- VCo5Al2 in R-3m: DFT (PBEsol) (remark: doubtful: a reported test of magnetic order or of stability may not show what is said of it) maximum spin magnetic moment on a single atom 1.579 Bohr magnetons